Calculated properties

GaVO4 [I-4, No. 82] was studied in DFT-r2SCAN, where its density equals 2.64 g/cm³, its energy above competing phases equals 40 meV/atom and its cohesive energy equals 5.41 eV/atom.

Within r2SCAN+U+rVV10, AgVI3 [C2/m, No. 12] is found to have an exfoliation energy of 13.0 meV/Å².